r²SCAN on r²SCAN+rVV10 geometries predicts that an N atom (in C8H22HfN3; bonded to 2 C and Hf; one of 2 alike) of the adsorbed product of the step O-Hf(NEt2)3* + NH3 → O-Hf(NH2)(NEt2)2* + HNEt2 (earlier: Hf(NEt2)4 binds at O-H and loses NEt2 as HNEt2) on α-cristobalite SiO2(101) with 4.9 Q³ silanols/nm² (θ = 0.61 nm⁻²) (remark: the product may have lower forms) has a Bader charge of N (ground state) of -1.28 e, a Bader charge of N (with the core hole, counting its charge) of -1.20 e, an adsorbate's gain of Bader electrons with the core hole (which overstates the charge transfer) of 0.12 and a range of the initial-state N 1s shifts over the like atoms (highest less lowest) of 0.11 eV.
ωB97M-V/C-PCM//B3LYP-D4 gives F⁻ attack on a Si(NH2)3-NHCH3 cluster representing SiCN with Si–N bond rupture in aqueous medium (3 additional explicit H₂O, etchant at 1 mol L⁻¹, associative reaction path) (remark: this method missed its lab check) a Gibbs energy of the reactant complex relative to the separated reactants (25 °C) of 33.0 kJ/mol, a Gibbs energy of the first transition state relative to the separated reactants (Si-F forms, 25 °C) of 75.4 kJ/mol, a Gibbs energy of the first intermediate relative to the separated reactants (adduct, 25 °C) of 56.3 kJ/mol, a Gibbs energy of the second intermediate relative to the separated reactants (adduct, 25 °C) of 40.6 kJ/mol, a Gibbs energy of the third transition state relative to the separated reactants (Si-N breaks, 25 °C) of 67.7 kJ/mol and a Gibbs energy of the product complex relative to the separated reactants (25 °C) of 10.3 kJ/mol.
LDA predicts that Mg-Ta co-doped wurtzite GaN with 4.17% Mg and 2.08% Ta on the cation sites (zero external stress, random alloy modelled by one Ga45Mg2TaN48 SQS) (remark: not checked against measurements) has a longitudinal sound speed along c at open circuit of 7.88 km/s.
rev-vdW-DF2//r²SCAN+rVV10 gives the reaction HCl(g) → Cl(surface) + 1/2 H2(g) on MoS2 nanosheet one layer thick, carrying 8.6 Cl adatoms per square nanometre (1.40 nm² supercell) (remark: not checked against measurements; a rebuilt layer, which a real surface needn't reach) a mean reaction energy (from zero up to this coverage) of 0.94 eV.
harmonic transition-state theory on r²SCAN+rVV10//rev-vdW-DF2 predicts that the reaction C2H5* → CH3CH* + H* on Si-terminated NbSi2(10-12) (remark: the same calculation in rev-vdW-DF2 missed its lab check on barriers) has a log10 of the forward rate constant in s⁻¹ (200 °C) of 5.4, a log10 of the forward rate constant in s⁻¹ (300 °C) of 6.7, a log10 of the forward rate constant in s⁻¹ (400 °C) of 7.6 and a log10 of the backward rate constant in s⁻¹ (300 °C, per site at unit coverages) of 7.1.
r²SCAN ΔSCF predicts that an In atom (with a share of the trapped electrons; neighbours O at 2.11, 2.12, 2.22 and 2.41 Å; nearest metal In at 2.88 Å; 4.34 Å from the defect) at interstitial H (charge -1; as a hydroxyl; nearest metals Ga at 2.5 Å, Zn at 2.5 Å, In at 2.6 Å, In at 2.6 Å and Zn at 3.3 Å) in amorphous InGaZnO4 (cooled at 3 K/ps) (remark: not checked against measurements; a learned potential made the glass; it may ionize in a larger cell; metals trap two of the electrons, and in HSE06 such forms are almost never as stable as charge +1; without the cell's charged background, about 0.2 eV higher per unit of positive charge) has a core-level In 3d binding-energy shift (relative to its element's mean in the defect-free film) of -0.93 eV.
ωB97M-V//r²SCAN+rVV10 gives the reaction Ru(cymene)(chd) → Ru(cymene)* + chd (Ru(cymene)(chd) = (1,3-cyclohexadiene)(p-cymene)ruthenium) on β-Si3N4(0001) with mixed OH/NH termination (6.0 and 6.0 groups per nm², respectively) (surface cell area 1.50 nm²) (remark: not checked against measurements; the slab has a lower form) a reaction energy (from the separated reactants to the separated products) of 2.25 eV.
HSE06 on r²SCAN geometries gives an O atom (neighbours In at 2.11 Å (which has 5 O), In at 2.11 Å (4 O), In at 2.16 Å (6 O); 2.92 Å from the defect) at an O vacancy (charge +1; the missing O was bonded to 2 In and 1 Ga; nearest metals In at 1.8 Å, In at 2.1 Å, Ga at 2.3 Å, In at 3.0 Å and Ga at 3.4 Å) in amorphous indium gallium zinc oxide with an atomic ratio of In:Ga:Zn = 3:2:1 (remark: a learned potential made the glass; it may ionize in a larger cell; this form is never the stable one in HSE06) a net s spin on the atom (in its PAW sphere) of 0.006 electrons and a net p spin on the atom (in its PAW sphere) of 0.066 electrons.
GGA-PBEsol predicts that Ta on the Ni site at the Σ3 (112)[1-10] symmetric tilt grain boundary of CsCl-type NiAl (1.24 solutes per nm² of boundary) (remark: not checked against measurements) has a segregation energy from the same sort of site in bulk NiAl (negative if bound) (most stable site) of -0.89 eV.
r²SCAN gives chlorine substituting for oxygen in amorphous indium zinc oxide with In:Zn = 1:1 (oxygen site, original nearest neighbors: Zn 1.95 Å, In 2.05 Å, In 2.11 Å) (remark: a learned potential made the glass; not checked against measurements; one site in one model; includes a lasting rearrangement of the glass; in a larger cell the conduction band may take its electrons) a transition level below conduction band (+1/-1) of -1.29 eV.
transition-state theory on ωB97M-V//PBE0-D3(BJ) predicts that the gas-phase reaction PH2(OiPr) → PH2(OH) + propene (remark: not checked against measurements) has a log10 of the high-pressure rate constant in s⁻¹ (200 °C) of -13.5, a log10 of the high-pressure rate constant in s⁻¹ (300 °C) of -8.7 and a log10 of the high-pressure rate constant in s⁻¹ (400 °C) of -5.3.
rev-vdW-DF2 gives the PtCl dissociation step (PtCl* → Pt* + Cl*) on PtSi(011) with Si termination in the b < a < c setting (remark: an earlier saddle may be higher) a Pt-Cl distance in the transition state (breaking bond) of 3.81 Å, a magnitude of the transition state's imaginary frequency (rigid slab) of 37 cm-1, a net Bader charge on the adsorbate in the transition state of -1.39 e and a zero-point correction to the forward barrier of 0.00 eV.